Calculated properties

[harmonic transition-state theory on r2SCAN+rVV10//rev-vdW-DF2] the reaction CHNH* → HCN* + H* on Al-terminated NiAl(100) (remark: the same calculation in rev-vdW-DF2 missed its lab check on barriers): log10 of the rate constant of the forward reaction in s⁻¹ at 200 °C = -8.5, log10 of the rate constant of the forward reaction in s⁻¹ at 300 °C = -4.6, log10 of the rate constant of the forward reaction in s⁻¹ at 400 °C = -1.8, log10 of the reverse rate constant in s⁻¹ at 300 °C, per site at unit coverages = -2.0
[HSE06 hybrid DFT] 4H-SiC (P63mc), P on Si's site next to a vacancy of C, on the hexagonal site of Si and the quasi-cubic site of C, net spin 1 μB at charge 0 and 0 μB at charge -1 (remark: such energies were too low in their lab check): vertical emission energy for radiative capture of an electron by the defect in charge state 0 = 0.19 eV, vertical photoionisation energy for electron release from charge state -1 = 1.27 eV, vertical emission energy for radiative hole capture at charge state -1 = 1.87 eV, vertical excitation energy from the VBM to the defect level, initial charge state 0 = 2.95 eV
[HSE06 on r2SCAN geometries] amorphous indium gallium zinc oxide with an atomic ratio of In:Ga:Zn = 1:3:6, O atom (bonded to 1 In, 1 Ga and 1 Zn; 3.81 Å from the defect) at an O vacancy (charge 0; the missing O was bonded to 3 In and 1 Zn; nearest metals In at 2.0 Å, Zn at 2.4 Å, In at 2.5 Å, In at 2.5 Å and In at 3.0 Å) (remark: such values missed their lab check; a learned potential made the glass; it may ionize in a larger cell): C_Q (e²qQ/h) of ¹⁷O = 4.71 MHz
[rev-vdW-DF2] reaction Al(N(CH3)2)Cl* → AlCl* + N(CH3)2* on Al/Cu-terminated η2-CuAl(001) (axes b < c < a): length of the breaking Al-N bond in the transition state = 3.42 Å, magnitude of the TS imaginary frequency with the slab atoms held fixed = 67 cm⁻¹, total net Bader charge of the adsorbed species in the TS geometry = -1.04 e, ZPE(TS) − ZPE(reactant state) = -0.07 eV
[rev-vdW-DF2 on r2SCAN+rVV10 geometries] amorphous Nb2O5 network, reaction Nb-O + CH3OH → Nb-OCH3 + H-O of one molecule with one Nb-O bond, mean from a sample of 3 typical bonds (remark: barely checked against measurements; a learned potential made the glass; probably about 0.2 eV too low, to judge by coupled cluster on molecules; the search is unsure in glasses with a metal; at some sites the attacked bond doesn't fully break; the search may have missed a lower form; at some sites it includes a lasting rearrangement of the glass): ΔE‡ (relative to the separated gas molecule and glass) = 1.18 eV
[rev-vdW-DF2//r2SCAN+rVV10] bare anatase TiO2(001), etch step CHF3(g) → CF2 (near the surface, with no covalent bond to it) + F (on 1 Ti) + H (on 1 O), with the surface's Ti-O parted (CHF3 breaking its C-F bond), cell area 1.28 nm² (remark: not checked against measurements; the surface is metastable, as it has a lower form): binding energy of the reactant on the surface before reaction (negative if bound) = -0.38 eV, ΔE from the separated reactants to the product = 0.07 eV
[HSE06-D3(BJ)//r2SCAN+rVV10] (101) face of α-cristobalite (SiO2) bearing 4.9 single silanols (≡Si–OH) per square nanometre, reaction O-InEt2* + NH3 → O-InEt(NH2)* + C2H6 (co-reactant's ligand exchange; following O-H* + InEt3 → O-InEt2* + C2H6; the grafted In is bonded to one O and one OH of the surface), simulation cell of area 1.63 nm² (remark: r2SCAN+rVV10 missed its lab check on barriers; a lower path may exist): reaction barrier with respect to the adsorbed initial state = 1.24 eV, transition-state energy relative to the separated reactants = 0.41 eV, reverse barrier height measured from the adsorbed product state = 1.28 eV
[HSE06 ΔSCF on r2SCAN+rVV10 geometries] bare (110) face of GaAs, N atom (in C6H18N3Ti; bonded to 2 C and Ti, and to Ga of the surface) of the adsorbed product of the step Ti(NMe2)4 → Ti(NMe2)3* + NMe2*, coverage = 0.74/nm2 (remark: not checked against measurements; the product may have lower forms): N 1s BE shift (ref. N bonded to 2 C and Ti in TDMAT gas) = 0.96 eV